First-principles data

At the r2SCAN+D3(BJ)-ATM+SOC level, the (110) surface of Pt4Au5 (I4/mmm) (12.1 Å film) (remark: doubtful: it includes the strain energy of another functional's geometry) shows a specific surface energy of 2.04 J m⁻². According to DFT (r2SCAN), the (010) facet of InAuZrTe3 (P21/m) (slab thickness = 4.1 Å) (remark: doubtful: it includes the strain energy of another functional's geometry) has a specific surface energy of 0.22 J m⁻². At the DFT (r2SCAN) level, the (11-20) facet of Ti4Co3Pd (R-3m) (slab thickness = 4.2 Å) (remark: doubtful) shows a specific surface energy of 1.93 J m⁻². According to PET-MAD-S 1.6 (machine-learned potential), the (001) facet of Pt4Sn (Imma) (slab thickness = 22.0 Å) has a specific surface energy of 1.73 J m⁻². According to SevenNet-l3i5+D3(BJ) (machine-learned potential), the (010) surface of Sr4O3F2 (C2/m) (7.2 Å film) has a specific surface energy of 1.08 J m⁻². According to SevenNet-0 (machine-learned potential), the (100) surface of BaRh2GaAs (I4mm) (4.2 Å film) has a specific surface energy of 0.97 J m⁻². According to DFT (r2SCAN), the (110) facet of CsLiSeO4 (F-43m) (slab thickness = 11.5 Å) has a specific surface energy of 0.28 J m⁻². According to hybrid DFT (HSE06), the (010) surface of Sc6SiSe5 (C2/m) (17.2 Å film) (remark: doubtful: it includes the strain energy of another functional's geometry) has a specific surface energy of 0.83 J m⁻². At the DFT (r2SCAN) level, the (101) facet of BaAl2Te4 (P4/nbm) (slab thickness = 5.2 Å) shows a specific surface energy of 0.24 J m⁻². At the hybrid DFT (HSE06) level, the (10-10) facet of Sc4Rh2CoPd (R-3m) (slab thickness = 5.2 Å) (remark: doubtful: it includes the strain energy of another functional's geometry) shows a specific surface energy of 1.75 J m⁻². At the DFT (r2SCAN) level, the (110) facet of Hf5Zn (P4/mmm) (slab thickness = 8.9 Å) shows a specific surface energy of 1.82 J m⁻². According to hybrid DFT (HSE06), the (110) facet of Hf3SiN (Cmcm) (slab thickness = 12.9 Å) (remark: doubtful: it includes the strain energy of another functional's geometry) has a specific surface energy of 2.42 J m⁻². At the r2SCAN+SOC level, the (110) facet of CsCl-type RhZn (slab thickness = 10.5 Å) shows a specific surface energy of 1.89 J m⁻². At the PET-OMat-S (machine-learned potential) level, the (10-10) facet of SrMgAu2Ga2 (P-3m1) (slab thickness = 3.9 Å) shows a specific surface energy of 0.87 J m⁻². According to vdW-DF2, the (010) facet of Pd5Se (C2/m) (slab thickness = 10.8 Å) (remark: doubtful: it includes the strain energy of another functional's geometry) has a specific surface energy of 0.61 J m⁻². According to DFT (PBEsol), the (100) facet of HfTi4MoN6 (C2/m) (slab thickness = 4.5 Å) has a specific surface energy of 2.94 J m⁻². According to DFT (PBEsol), the (100) surface of Co4Pd3 (Immm) (6.5 Å film) has a specific surface energy of 2.20 J m⁻². At the PET-MAD-S 1.6 (machine-learned potential) level, the (001) facet of CsAuSe3 (C2/c) (slab thickness = 3.5 Å) shows a specific surface energy of 0.14 J m⁻². At the PET-OMat-S (machine-learned potential) level, the (100) facet of LaOsGe3 (I4mm) (slab thickness = 17.7 Å) shows a specific surface energy of 1.06 J m⁻². According to hybrid DFT (HSE06), the (11-20) facet of Sc4C2F (R-3m) (slab thickness = 6.6 Å) (remark: doubtful: it includes the strain energy of another functional's geometry) has a specific surface energy of 1.72 J m⁻². At the DFT (PBEsol) level, the (100) surface of Pd2In (Pnma) (11.3 Å film) shows a specific surface energy of 1.39 J m⁻². At the hybrid DFT (HSE06) level, the (110) facet of ScRuNiZn (F-43m) (slab thickness = 8.6 Å) (remark: doubtful: it includes the strain energy of another functional's geometry) shows a specific surface energy of 1.69 J m⁻². At the DFT (PBEsol) level, the (001) facet of NdSF (P4/nmm) (slab thickness = 13.6 Å) (remark: doubtful: the run may have ended in a false, metastable or unconverged electronic or spin state) shows a specific surface energy of 1.04 J m⁻². According to DFT (r2SCAN), the (110) surface of B19 WIr (Pmma) (10.5 Å film) has a specific surface energy of 3.48 J m⁻².